## GaAs, (Zn_Ga + V_Ga) complex, total spin moment of 0 μB in the -2 charge state and 1 μB in the -3 charge state
HISS results
remark: the same atoms are lower as another defect; the spin is unsure; a lower electronic state was found; the pair isn't bound at some charges; such values missed their lab check
ΔE_rel at q = -2, initial geometry q = -3: 0.31 eV
ΔE_rel at q = -3, initial geometry q = -2: 1.10 eV

## bare Ni(111) surface, ordered monolayer of the carboxylic acid C11H5F17O2 (R-COOH → RCOO* + ½ H2, R = 1H,1H,2H,2H-perfluorodecyl)
optB88-vdW on rev-vdW-DF2 geometries results
remark: this kind of calculation missed its lab check
most favourable monolayer density in terms of energy per molecule (of 2.4, 2.75 and 3.21): 3.21 molecules/nm²

## HCl + Hf(OH)3(NH2) → NH3 + HfCl(OH)3 (in water), undissociated species, c = 1 mol/L, pure H2O as implicit solvent only
ωB97M-V/SMD//B3LYP-D4 results
remark: checked against only a few measurements
reaction free energy at 25 °C: -112.6 kJ/mol
electronic energy change of the reaction: -122.6 kJ/mol

## Si0.5Ge0.5(100)-(2×1), with one H on each dimer atom, band of the skeletal bend at N bonded to two C and Hf (mixed with the skeletal bend at Hf bonded to three N and Si; 3 modes per cell) at the reacting site after the step Si-H* + Hf(NEtMe)4 → Si-Hf(NEtMe)3* + HNEtMe, 1.2 nm² cell
r²SCAN+rVV10 results
remark: one random arrangement of the alloy; the product may have lower forms
intensity-weighted band centre (harmonic): 424 cm-1
harmonic vibrational frequency upon H-to-D isotopic substitution: 381 cm-1

## encounter complex in the gas-phase protolytic reaction of Nb(CH3)3Cl2 with CH3OH yielding Nb(CH3O)(CH3)2Cl2 and CH4, S = 0
ωB97X-D3(BJ) results
Nb–C distance (bond broken in the reaction): 2.16 Å
Mayer bond order of the reaction's scissile Nb–C bond: 1.08
H–O distance (bond broken in the reaction): 0.96 Å
Mayer bond order of the reaction's scissile H–O bond: 0.95
separation of the niobium and oxygen atoms between which the reaction forms a bond: 2.53 Å
Mayer bond order (MBO) of the Nb–O bond created during the reaction: 0.21

## AlN, (Mg_Al + Si_Al) complex, charge +1, spin 1/2, about C1 symmetry, nucleus: Al with 4 N at 1.89 to 1.90 Å, 2.87 Å from the atom with the most spin
PBEsol on HSE06 geometries results
remark: rough, as it's sensitive to the k-mesh; the isotropic part lacks core polarization
isotropic component of the aluminum-27 hyperfine interaction: 4.09 MHz
b(²⁷Al) = (A_∥ − A_iso)/2: 0.32 MHz

## α-quartz SiO2 in P3221, C on O's site next to P on Si's site, net spin 2 μB at charge +1 and 1 μB at charge 0
r²SCAN results
total mass-weighted distortion ΔQ (+1/0): 1.79 amu^½ Å
largest shift in atomic position between the relaxed +1 and 0 charge states: 0.22 Å

## monoclinic InGaZnO4 in P2/m, (N_O + Si_Ga) complex, cation-ordered structure, O site coordinated by 2 Ga + 2 Zn (mean distance 2.03 Å), total magnetic moment 1 μB for q = +3 and 0 μB for q = +2
HSE results
remark: the pair isn't bound at some charges; such energies were too low in their lab check
vertical emission energy for radiative capture of an electron by the defect in charge state +3: 0.64 eV
E_abs for hole photoemission to the valence band from q = +3 (vertical): 2.38 eV

## amorphous HfO2 with 6.7 F atoms/nm², C atom (bonded to 3 H and N; one of 8 alike) of intact adsorbed Hf(NMe2)4, adsorption density 0.84 nm⁻²
r²SCAN ΔSCF on r²SCAN+rVV10 geometries results
remark: not checked against measurements; one small patch, and a learned potential made the glass; the surface is metastable, as it has a lower form
C 1s core-level shift (CLS) vs. C bonded to 3 H and N in gas-phase TDMAH, averaged over 8 such atoms: 0.62 eV
initial-state C 1s binding energy shift vs. C bonded to 3 H and N in gas-phase Hf(NMe2)4, mean of 8 such atoms: 1.44 eV
final-state (screening) contribution to the C 1s core-level shift relative to C bonded to 3 H and N in gaseous Hf(NMe2)4, a mean over 8 such atoms: -0.82 eV

## SiH(CH3)3 adsorbed on Ir(111) precovered with 1.9 hfac per nm², 1.61 nm² cell, hfac: hexafluoroacetylacetonate
rev-vdW-DF2 results
total net Bader charge summed over the adsorbate atoms: 0.34 e
adsorption-induced work function change: -0.55 eV
harmonic ν_max of the adsorbate: 3067 cm-1

## hexagonal TiB2 in P6/mmm, Bi diffusing by the vacancy mechanism, substitutional on the Ti site, paired with V_Ti
RPBE on r²SCAN geometries results
remark: the same calculation in r2SCAN missed its lab check; may not be converged with the cell's size; an upper bound
E_a for diffusion at constant c_v: 4.66 eV

## heavily beryllium-doped 3C-SiC (F-43m, doping concentration 1.5×10²¹ cm⁻³, 3.12% Si-site substitution), periodic doping, neutral charge state, lattice vectors held at pristine r2SCAN values, 3m symmetry at the dopant, SOC off
LAK on r²SCAN geometries results
remark: not checked against measurements; another form is close in energy, and other methods may prefer it
E_V − E_F (undoped host with the same number of holes in jellium): 0.162 eV

## GaN, (Fe_Ga + Be_i) complex, charge +2, spin 5/2, about Cs symmetry, nucleus: Ga with 4 N at 1.93 to 1.95 Å, 3.21 Å from the atom with the most spin, mean of 2 alike
r²SCAN on HSE06 geometries results
remark: the isotropic part lacks core polarization; in a test radical the isotropic part was over 25% off the all-electron value
Fermi contact term for ⁶⁹Ga: 7.62 MHz
⁶⁹Ga anisotropic hyperfine parameter b (A∥ = a + 2b): 1.20 MHz

## Zr grain-boundary diffusion in fcc Cu along the Σ5 (310)[001] symmetric tilt boundary
r²SCAN results
remark: this method missed its lab check
E_seg relative to the most stable bulk Cu site (negative = bound): -1.71 eV

## β-Si3N4(0001) surface with 6.0 NH2 and 6.0 NH groups per nm², C atom (in C6H18N3Zr; bonded to 3 H and N; one of 6 alike) of the adsorbed product of the step N-H* + Zr(NMe2)4 → N-Zr(NMe2)3* + HNMe2, adsorption density 0.67 nm⁻²
PBEsol ΔSCF on r²SCAN+rVV10 geometries results
remark: not checked against measurements; the product may have lower forms
C 1s BE shift relative to the average over 8 C atoms with 3 H and one N neighbor in free Zr(NMe2)4 molecules: -1.70 eV

## ZnF2(110) plus one ZnF2 unit, ligand transfer F* + BCl3 → Cl* + BFCl2, which hands Cl to the added Zn atom (originally bonded to 5 F), 1.65 nm² surface cell
ωB97M-V//r²SCAN+rVV10 results
remark: r2SCAN+rVV10 missed its lab check on barriers
activation energy from the adsorbed state: 0.15 eV
transition-state energy vs. reactants at infinite separation: -1.37 eV
reverse barrier from the adsorbed products: 0.10 eV

## a Ge dangling bond (backed by three Ge) near the interface of GeO2 on Ge(001), 1.5 Å into the Ge from interface 2, total charge 0, reaction: Ge-H → H in one of that atom's back bonds
r²SCAN + transition-state theory with a kT/h prefactor results
remark: one path at one site in one model; not checked against measurements
common logarithm of the forward rate coefficient in s⁻¹, with zero-point correction, at 125 °C: -4.3
common logarithm of the forward rate coefficient in s⁻¹, with zero-point correction, at 400 °C: 3.0
base-10 logarithm of the reverse rate constant (s⁻¹) including zero-point energy at 125 °C: 9.7
base-10 logarithm of the reverse rate constant (s⁻¹) including zero-point energy at 400 °C: 11.3

## amorphous In-Ga-Zn oxide (In:Ga:Zn = 3:1:2), O atom (bonded to 2 In and 1 Ga; 3.37 Å from the defect) at an O vacancy with one H 2.1 Å away (charge -1; as H on metal; the missing O was bonded to 3 In; the metals nearest to the vacant site are In at 1.8 Å, In at 2.1 Å, In at 2.5 Å, In at 3.7 Å and In at 3.7 Å)
LAK on r²SCAN geometries results
remark: such values missed their lab check; a learned potential made the glass; the structure isn't a minimum in HSE06; it may ionize in a larger cell; metals trap two of the electrons, and in HSE06 such forms are almost never as stable as charge +1
¹⁷O quadrupolar coupling constant C_Q: 4.88 MHz

## substitutional C on an O site with added H near the amorphous Al2O3/amorphous InGaZnO4 interface, 6.3 Å into the a-InGaZnO4 from interface 2
HSE results
remark: one site in one model; one charge is only metastable; the glass itself may hold the carrier; the passivant doesn't stay bonded at the defect; the defect moves or rebonds away from this site; includes a wider rearrangement of the stack; an unsure charge correction; its depth differs with its charge; this method missed its lab check
Fermi level above the amorphous InGaZnO4 VBM at which charge states +7 and +1 have equal formation energy: 3.42 eV

## the aqueous equilibrium [Fe(C6H6O7)(H2O)3] ⇌ [Fe(C6H5O7)(H2O)3]⁻ + H⁺, ligand, in any protonation state: citrate
PBE0-D3(BJ)/SMD//B3LYP-D4 with 12 explicit outer waters results
remark: the same calculation in ωB97M-V/SMD missed its lab check; the method's mean absolute error on like measurements is 2.2 log units
pK_a at 25 °C: 1.2

## otherwise Cl-covered Si(001)-2×1, reaction Si3H8(g) → Si3H7* + H* (dissociative adsorption) at the two atoms of one dimer (bare Si and bare Si), 2.36 nm² cell
r²SCAN+rVV10 results
remark: not checked against measurements
energy of adsorption of the unreacted species (exothermic taken as negative): -0.73 eV
reaction energy ΔE (separated reactants → product): -2.54 eV

## cubic Dy2O3, N_O
DD-RSH-CAM results
remark: the host's gap may be too wide; this method missed its lab check; 4f levels left out
E(2+/4+) - E_VBM: 2.23 eV
E_CBM - E(2+/4+): 4.50 eV

## cubic PtAl2 in Fm-3m, vanadium dopant on an Al site, rich limits from the elemental reference phases or the onset of spontaneous vacancy formation, neglecting secondary compound phases
RPBE on r²SCAN geometries results
remark: not checked against measurements
dissolution energy of V from bulk V (Pt-rich): 0.12 eV
dissolution energy of V from bulk V (Al-rich): 1.44 eV

## F⁻(aq) cleavage of Si-O in Si(CF3)(OH)2-OSiH3, a model cluster for a low-k film or a monolayer of silane, explicit solvation by 3 further H2O, 1 mol dm⁻³ etchant, by an associative mechanism
r²SCAN-D4/SMD//B3LYP-D4 results
remark: this method missed its lab check
reactant-complex free energy at 25 °C, referenced to the free reactants: -6.1 kJ/mol
ΔG‡(TS1) vs. separated reactants (Si–F formation, 25 °C): 11.8 kJ/mol
Gibbs free energy of the intermediate (adduct) relative to the separated reactants at 25 °C: -24.0 kJ/mol
Gibbs energy at 25 °C of the second transition state, where the silicon–oxygen bond breaks, referenced to infinitely separated reactants: 42.8 kJ/mol
G(product complex) − G(separated reactants) at 25 °C: -11.5 kJ/mol

## bare tetragonal SrTiO3(001), SrO-ended, ordered monolayer of the alcohol C12H26O (R-OH → RO* + H*, R = dodecyl, H* on a surface anion), Γ = 4.95 molecules nm⁻², 3/cell
r²SCAN+rVV10 on rev-vdW-DF2 geometries results
remark: not checked against measurements
average reaction energy per adsorbate (uncoated surface and gas as reference, negative = favourable): -2.28 eV

## reaction Al(C2H5)3* → Al(C2H5)2* + C2H5* on Al-terminated θ-CuAl2(001) precovered with 1.1 iPr-amd per nm², 1.83 nm² cell, iPr-amd: N,N'-diisopropylacetamidinate
rev-vdW-DF2 results
remark: this method missed its lab check on clean surfaces' barriers; no saddle was found on the path; the clean surface's cell may differ in width
gas-referenced peak energy of the proposed pathway relative to that on the bare surface: 0.02 eV

## adlayer of atomic Cu on Al/Cu-terminated η2-CuAl(001) (axes b < c < a), surface cell area 1.23 nm²
optB88-vdW//rev-vdW-DF2 results
remark: not checked against measurements; lies above a mixture of thinner and denser layers in rev-vdW-DF2
average formation energy per adsorbate at a coverage of 2.4 nm⁻², relative to bulk Cu: 0.10 eV
average formation energy per adsorbate at a coverage of 4.1 nm⁻², relative to bulk Cu: 0.07 eV
average formation energy per adsorbate at a coverage of 10.6 nm⁻², relative to bulk Cu: 0.07 eV
average formation energy per adsorbate at a coverage of 12.2 nm⁻², relative to bulk Cu: 0.08 eV
average formation energy per adsorbate at a coverage of 14.6 nm⁻², relative to bulk Cu: 0.09 eV
average formation energy per adsorbate at a coverage of 16.2 nm⁻², relative to bulk Cu: 0.10 eV

## beryllium and germanium co-doped GaN, rocksalt phase, at 12.5% and 12.5% of the cation sites, respectively, stress-free, Ga36Be6Ge6N48 SQS supercell, one configuration
HSE06 on r²SCAN+rVV10 geometries results
remark: this method missed its lab check
calculated E_g (counting any defect levels): 2.21 eV

## C on Si's site with added H near the interface of pseudomorphic Si0.75Ge0.25 on Si(001), depth in Si0.75Ge0.25 = 3.4 Å, relative to interface 1
r²SCAN results
remark: one site in one model; not checked against measurements
hydrogen binding energy (positive when bound, relative to the free atom) for a charge-conserving reaction at q = 0: 1.81 eV
binding energy of H in the p-type limit (E_F at the Si0.75Ge0.25 VBM, free-atom reference, positive if bound): 1.81 eV
H binding energy relative to the gas-phase atom (positive when bound, E_F midway between the VBM and CBM of Si0.75Ge0.25): 1.81 eV
H removal energy referenced to the free atom at E_F = E_v + E_g of Si0.75Ge0.25 (positive if bound): 1.86 eV

## CCF3(ads) → CCF2(ads) + F(ads) on the Rh(100) surface
r²SCAN+rVV10//rev-vdW-DF2 results
remark: the same calculation in rev-vdW-DF2 missed its lab check
activation energy (E_a) relative to the adsorbed reactant state: 1.03 eV

## fully H-covered Ge(111) surface (one terminal H per first-layer Ge), band of the bend of GeH bonded to three Ge (10 modes per cell) at the reacting site before the step Ge-H* + Hf(NMe2)4 → Ge-Hf(NMe2)3* + HNMe2, cell area 1.2 nm²
rev-vdW-DF2 results
remark: not checked against measurements
integrated IR absorption intensity per cell, polarised along the surface normal: 0.0 km/mol

## S substituting for Si at the coincidence interface of tetragonal MoSi2(110) with N-terminated wurtzite AlN(000-1), one solute atom per 0.71 nm², matched at 4:9 surface cells, rotated by 0.1°, AlN strained by -2.8% and -3.1%
RPBE results
remark: not checked against measurements; an idealized interface, with no sites tried inside the AlN
segregation energy at the most stable site, relative to a substitutional site in bulk MoSi2 (negative = favorable segregation): -1.19 eV